Simulation summary

compound, space group, case, theory, remark, result
VMg4N4, No. 215, (001) in-plane biaxial strain of -2.4%, PBEsol, -, volume 11.7 Å³/atom
AlCoBi2O6, No. 146, -, MACE-MPA-0 (machine-learned potential), without LO-TO splitting, highest zone-center phonon 555 cm-1